With ωB97M-V//ωB97X-D3(BJ), we obtain for the gas-phase ligand exchange MoCp2Cl2 + AlCl3 → MoCpCl3 + AlCpCl2 (remark: not checked against measurements; one step's saddle wasn't found in DFT) a transition-state enthalpy at 298 K (relative to the separated reactants, triplet path, step 1 of 2) of 56.8 kJ/mol.
Calculations on the gas-phase ligand exchange Ru(acac)3 + BH3 → RuH(acac)2 + BH2OC(CH3)(CHC(CH3)(O)) (acac: acetylacetonate) with r²SCAN-D4//ωB97X-D3(BJ) (remark: not checked against measurements) yield a transition-state enthalpy at 298 K (relative to the separated reactants, doublet path, step 1 of 2) of -26.4 kJ/mol.
Calculations on the gas-phase protolysis SiH2INH2 + NH3 → SiH2(NH2)2 + HI with CCSD(T)//ωB97X-D3(BJ) (remark: the same calculation in ωB97M-V missed its lab check on activation energies; a lower saddle may exist; its basis overbinds saddles with such heavy atoms, so the barrier is probably too low) yield a transition-state enthalpy at 298 K (relative to the separated reactants, singlet path, step 1 of 2) of 38.5 kJ/mol.
Calculations on the gas-phase addition Nb((CH3)3CN)(N(CH3)2)3 + BH3 → NbH(BH2NC(CH3)3)(N(CH3)2)3 with ωB97M-V//ωB97X-D3(BJ) (remark: not checked against measurements; part of the path wasn't followed, so the barrier may be higher; a lower saddle may exist) yield a transition-state enthalpy at 298 K (relative to the separated reactants, singlet path, step 2 of 2) of -88.2 kJ/mol.
With PW6B95-D3(BJ)//ωB97X-D3(BJ), we obtain for gas-phase ligand exchange between IrCl(CO)3 and SiH2Cl2 to form IrH(CO)3 and SiHCl3 (remark: not checked against measurements) a transition-state enthalpy at 298 K (relative to the separated reactants, singlet path, step 2 of 2) of 32.9 kJ/mol.
Calculations on gas-phase ligand exchange between MoH(O)2Br and AlH3 to form MoH2(O)2 and AlH2Br with PW6B95-D3(BJ)//ωB97X-D3(BJ) (remark: not checked against measurements) yield a transition-state enthalpy at 298 K (relative to the separated reactants, singlet path, step 1 of 2) of -99.0 kJ/mol.
Calculations on gas-phase ligand exchange between ScBr3 and SiH2Cl2 to form ScHBr2 and SiHBrCl2 with CCSD(T)//ωB97X-D3(BJ) (remark: not checked against measurements; its basis overbinds saddles with such heavy atoms, so the barrier is probably too low) yield a transition-state enthalpy at 298 K (relative to the separated reactants, singlet path, step 1 of 2) of 41.3 kJ/mol.
Calculations on vapor-phase GeH2 insertion into a bond of AlF3 producing Al(GeH2F)F2 with ωB97M-V//ωB97X-D3(BJ) (remark: this method missed its lab check on activation energies) yield a transition-state enthalpy at 298 K (relative to the separated reactants, singlet path, step 2 of 2) of -47.4 kJ/mol.
Calculations on the gas-phase addition MoO2(acac)2 + BH3 → MoH(O)(BH2O)(acac)2 (acac: acetylacetonate) with PBE0-D3(BJ)//ωB97X-D3(BJ) (remark: not checked against measurements) yield a transition-state enthalpy at 298 K (relative to the separated reactants, singlet path, step 1 of 2) of -46.3 kJ/mol.
Calculations on the gas-phase ligand exchange Mo(CH2CHCH2)Cp(CO)2 + AlI3 → MoCpI(CO)2 + Al(CH2CHCH2)I2 with ωB97M-V//ωB97X-D3(BJ) (remark: not checked against measurements) yield a transition-state enthalpy at 298 K (relative to the separated reactants, singlet path, step 1 of 2) of 29.6 kJ/mol.
Calculations on the gas-phase ligand exchange MoO2Cl2 + BBr3 → MoO2BrCl + BBr2Cl with PW6B95-D3(BJ)//ωB97X-D3(BJ) (remark: not checked against measurements) yield a transition-state enthalpy at 298 K (relative to the separated reactants, singlet path, step 1 of 2) of 30.2 kJ/mol.
With PBE0-D3(BJ)//ωB97X-D3(BJ), we obtain for the gas-phase ligand exchange Rh(hfac)(CO)2 + BH3 → RhH(CO)2 + BH2OC(CF3)(CHC(CF3)(O)) (hfac: hexafluoroacetylacetonate) (remark: not checked against measurements; one step's saddle wasn't found in DFT) a transition-state enthalpy at 298 K (relative to the separated reactants, singlet path, step 2 of 2) of -40.9 kJ/mol.
With r²SCAN-D4//ωB97X-D3(BJ), we obtain for the addition Ta((CH3)3CN)(N(CH3)2)3(g) + SiH2Cl2(g) → Ta(SiH2ClNC(CH3)3)(N(CH3)2)3Cl(g) (remark: not checked against measurements) a transition-state enthalpy at 298 K (relative to the separated reactants, singlet path, step 2 of 2) of -5.9 kJ/mol.
With PW6B95-D3(BJ)//ωB97X-D3(BJ), we obtain for the gas-phase protolysis Co(EtCp)2 + HI → Co(EtCp)I + EtCpH (EtCpH: 1-ethylcyclopentadiene) (remark: the same calculation in ωB97M-V missed its lab check on activation energies) a transition-state enthalpy at 298 K (relative to the separated reactants, doublet path, step 2 of 2) of 40.7 kJ/mol.
With PBE0-D3(BJ)//ωB97X-D3(BJ), we obtain for gas-phase ligand exchange between TaHI4 and AlH3 to form TaH2I3 and AlH2I (remark: not checked against measurements) a transition-state enthalpy at 298 K (relative to the separated reactants, singlet path, step 2 of 2) of -94.2 kJ/mol.
With r²SCAN-D4//ωB97X-D3(BJ), we obtain for the gas-phase ligand exchange SiH2I2 + Al(N(CH3)2)3 → SiHI2N(CH3)2 + AlH(N(CH3)2)2 (remark: not checked against measurements; the saddle lies below the separated products; part of the path wasn't followed, so the barrier may be higher; a far lower saddle may exist) a transition-state enthalpy at 298 K (relative to the separated reactants, singlet path) of -8.2 kJ/mol.